Calculated properties

PET-OMat-S (machine-learned potential) run on Na3As-type Li3P (remark: without LO-TO splitting) finished: highest zone-center phonon = 479 cm⁻¹
PBEsol run on Ge2MoTi (P4mm) (remark: without LO-TO splitting) finished: highest zone-center phonon = 343 cm⁻¹
PET-OMat-S (machine-learned potential) run on breithauptite (NiSb) (P63/mmc), at 15 GPa (remark: without LO-TO splitting) finished: highest zone-center phonon = 323 cm⁻¹
PBEsol run on AgAu2Sn (P-6m2) (remark: without LO-TO splitting) finished: highest zone-center phonon = 169 cm⁻¹